When CH$_{2}$CHCCH on Al/Co-terminated CoAl(110) is calculated with rev-vdW-DF2, the change in zero-point energy upon adsorption is 0.01 eV, the net charge of the adsorbed species by Bader analysis is -1.63 e, the adsorption-induced work function change at a coverage of one adsorbate per 0.91 nm² is -0.80 eV and the upper end of the adsorbate's harmonic vibrational spectrum is 3044 cm-1.
When SiCl$_{3}$F adsorbate on Mo$_{5}$Si$_{3}$(110), Si-terminated is calculated with rev-vdW-DF2, the change in zero-point energy upon adsorption is 0.02 eV, the net charge of the adsorbed species by Bader analysis is -0.05 e, the adsorption-induced work function change at a coverage of one adsorbate per 1.01 nm² is 0.08 eV and the upper end of the adsorbate's harmonic vibrational spectrum is 899 cm-1.
We ran rev-vdW-DF2 on the CH$_{2}$CO/Ru(10$\bar{1}$1) adsorption system and found that its change in zero-point energy upon adsorption is 0.08 eV, its net charge of the adsorbed species by Bader analysis is -0.77 e, its adsorption-induced work function change at a coverage of one adsorbate per 0.93 nm² is -0.20 eV and its upper end of the adsorbate's harmonic vibrational spectrum is 3113 cm-1.
We ran rev-vdW-DF2 on (110)-oriented IrAl with Al(CH₃CH(CH₂)CH₃)2Cl adsorbed on its Al/Ir-terminated surface (remark: an adsorbate has partly split) and found that its change in zero-point energy upon adsorption is -0.12 eV, its net charge of the adsorbed species by Bader analysis is 0.10 e, its adsorption-induced work function change at a coverage of one adsorbate per 1.79 nm² is -0.42 eV and its upper end of the adsorbate's harmonic vibrational spectrum is 3001 cm-1.
When the MoOF$_{4}$/Mo(111) adsorption system is calculated with rev-vdW-DF2 (remark: some starts fell apart, so it may be short-lived), the change in zero-point energy upon adsorption is -0.01 eV, the net charge of the adsorbed species by Bader analysis is -2.07 e, the adsorption-induced work function change at a coverage of one adsorbate per 1.2 nm² is 0.97 eV and the upper end of the adsorbate's harmonic vibrational spectrum is 590 cm-1.
When Al(C$_{2}$H$_{5}$)F$_{2}$ adsorbate on Al$_{3}$Ti(110), Al-terminated is calculated with rev-vdW-DF2, the change in zero-point energy upon adsorption is 0 eV, the net charge of the adsorbed species by Bader analysis is -1.03 e, the adsorption-induced work function change at a coverage of one adsorbate per 1.4 nm² is 0.14 eV and the upper end of the adsorbate's harmonic vibrational spectrum is 2966 cm-1.
We ran rev-vdW-DF2 on CH$_{2}$NH* on NiSi(010) (Ni/Si termination, cell with b < a < c) and found that its change in zero-point energy upon adsorption is 0.09 eV, its net charge of the adsorbed species by Bader analysis is -1.27 e, its adsorption-induced work function change at a coverage of one adsorbate per 1.16 nm² is -0.50 eV and its upper end of the adsorbate's harmonic vibrational spectrum is 3367 cm-1.
When PF3 adsorbed on Si-terminated NiSi2(111) is calculated with rev-vdW-DF2, the change in zero-point energy upon adsorption is 0.02 eV, the net charge of the adsorbed species by Bader analysis is -0.11 e, the adsorption-induced work function change at a coverage of one adsorbate per 1.15 nm² is 0.46 eV and the upper end of the adsorbate's harmonic vibrational spectrum is 785 cm-1.
We ran rev-vdW-DF2 on CH2CHOH adsorbed on Pt(111) and found that its change in zero-point energy upon adsorption is 0.04 eV, its net charge of the adsorbed species by Bader analysis is 0.13 e, its adsorption-induced work function change at a coverage of one adsorbate per 1.29 nm² is -0.50 eV and its upper end of the adsorbate's harmonic vibrational spectrum is 3587 cm-1.
We ran rev-vdW-DF2 on Mo(C$_{6}$H$_{6}$)$_{2}$ adsorbate on Mo$_{3}$Si(110), Si-terminated and found that its change in zero-point energy upon adsorption is 0.03 eV, its net charge of the adsorbed species by Bader analysis is 0.31 e, its adsorption-induced work function change at a coverage of one adsorbate per 2.03 nm² is -1.02 eV and its upper end of the adsorbate's harmonic vibrational spectrum is 3096 cm-1.
We ran rev-vdW-DF2 on Ta(CH$_{3}$O)$_{5}$ adsorbate on Al$_{3}$Ta(110), Al-terminated (remark: some starts fell apart, so it may be short-lived) and found that its change in zero-point energy upon adsorption is 0.05 eV, its net charge of the adsorbed species by Bader analysis is -1.59 e, its adsorption-induced work function change at a coverage of one adsorbate per 1.86 nm² is -1.00 eV and its upper end of the adsorbate's harmonic vibrational spectrum is 3028 cm-1.
We ran rev-vdW-DF2 on CH2CF2 adsorbed on Ir(111) and found that its change in zero-point energy upon adsorption is 0.02 eV, its net charge of the adsorbed species by Bader analysis is -0.28 e, its adsorption-induced work function change at a coverage of one adsorbate per 1.03 nm² is 0.08 eV and its upper end of the adsorbate's harmonic vibrational spectrum is 3037 cm-1.
When the BH$_{3}$/Ni(111) adsorption system is calculated with rev-vdW-DF2, the change in zero-point energy upon adsorption is 0.04 eV, the net charge of the adsorbed species by Bader analysis is -0.27 e, the adsorption-induced work function change at a coverage of one adsorbate per 0.85 nm² is -0.15 eV and the upper end of the adsorbate's harmonic vibrational spectrum is 2022 cm-1.
When surface-bound C$_{2}$H$_{6}$ on silicon-terminated tetragonal WSi$_{2}$(112) is calculated with rev-vdW-DF2, the change in zero-point energy upon adsorption is 0.01 eV, the net charge of the adsorbed species by Bader analysis is -0.03 e, the adsorption-induced work function change at a coverage of one adsorbate per 1.24 nm² is -0.06 eV and the upper end of the adsorbate's harmonic vibrational spectrum is 3005 cm-1.
We ran rev-vdW-DF2 on the CH$_{3}$C(CH$_{3}$)NH/W(110) adsorption system and found that its change in zero-point energy upon adsorption is -0.01 eV, its net charge of the adsorbed species by Bader analysis is -0.88 e, its adsorption-induced work function change at a coverage of one adsorbate per 1.14 nm² is -0.58 eV and its upper end of the adsorbate's harmonic vibrational spectrum is 3222 cm-1.
When CH$_{3}$F on Al-terminated γ-TiAl(110) is calculated with rev-vdW-DF2, the change in zero-point energy upon adsorption is 0.03 eV, the net charge of the adsorbed species by Bader analysis is -0.10 e, the adsorption-induced work function change at a coverage of one adsorbate per 1.37 nm² is -0.50 eV and the upper end of the adsorbate's harmonic vibrational spectrum is 3080 cm-1.
When c-CH(SiH$_{3}$)CHCHCHCH on CoSi$_{2}$(110) with mixed Co/Si termination is calculated with rev-vdW-DF2, the change in zero-point energy upon adsorption is 0.01 eV, the net charge of the adsorbed species by Bader analysis is -1.15 e, the adsorption-induced work function change at a coverage of one adsorbate per 1.21 nm² is -0.50 eV and the upper end of the adsorbate's harmonic vibrational spectrum is 3102 cm-1.
We ran rev-vdW-DF2 on H$_{2}$ adsorbate on RuAl(100), Al-terminated and found that its change in zero-point energy upon adsorption is 0.03 eV, its net charge of the adsorbed species by Bader analysis is -0.02 e, its adsorption-induced work function change at a coverage of one adsorbate per 1.07 nm² is -0.01 eV and its upper end of the adsorbate's harmonic vibrational spectrum is 4250 cm-1.
When MoOBr$_{2}$ on a tetragonal MoSi$_{2}$(110) surface terminated by both Mo and Si atoms is calculated with rev-vdW-DF2, the change in zero-point energy upon adsorption is 0.04 eV, the net charge of the adsorbed species by Bader analysis is -1.84 e, the adsorption-induced work function change at a coverage of one adsorbate per 1.25 nm² is 0.38 eV and the upper end of the adsorbate's harmonic vibrational spectrum is 518 cm-1.
When Rh(MeCp)(chd) adsorbed on Rh(211) (chd: 1,3-cyclohexadiene) is calculated with rev-vdW-DF2, the change in zero-point energy upon adsorption is -0.12 eV, the net charge of the adsorbed species by Bader analysis is -0.04 e, the adsorption-induced work function change at a coverage of one adsorbate per 1.78 nm² is -0.98 eV and the upper end of the adsorbate's harmonic vibrational spectrum is 3073 cm-1.
When SiCl$_{2}$I$_{2}$ on Co/Si-terminated CoSi(100) is calculated with rev-vdW-DF2 (remark: an adsorbed state has a lower form, perhaps behind a barrier), the change in zero-point energy upon adsorption is 0.01 eV, the net charge of the adsorbed species by Bader analysis is 0.08 e, the adsorption-induced work function change at a coverage of one adsorbate per 1.17 nm² is -0.50 eV and the upper end of the adsorbate's harmonic vibrational spectrum is 563 cm-1.
We ran rev-vdW-DF2 on iPr-dad adsorbed on Al/Ni-terminated NiAl(110) (iPr-dad: 1,4-diisopropyl-1,4-diazabutadiene) and found that its change in zero-point energy upon adsorption is 0.03 eV, its net charge of the adsorbed species by Bader analysis is -1.28 e, its adsorption-induced work function change at a coverage of one adsorbate per 1.64 nm² is -0.75 eV and its upper end of the adsorbate's harmonic vibrational spectrum is 3014 cm-1.
We ran rev-vdW-DF2 on PH$_{3}$ on Al/Rh-terminated RhAl(110) and found that its change in zero-point energy upon adsorption is 0.1 eV, its net charge of the adsorbed species by Bader analysis is 0.17 e, its adsorption-induced work function change at a coverage of one adsorbate per 1.01 nm² is -0.58 eV and its upper end of the adsorbate's harmonic vibrational spectrum is 2329 cm-1.
We ran rev-vdW-DF2 on HCl on Ru/Si-terminated RuSi(110) (CsCl prototype) and found that its change in zero-point energy upon adsorption is 0.03 eV, its net charge of the adsorbed species by Bader analysis is 0.03 e, its adsorption-induced work function change at a coverage of one adsorbate per 0.97 nm² is -0.38 eV and its upper end of the adsorbate's harmonic vibrational spectrum is 2640 cm-1.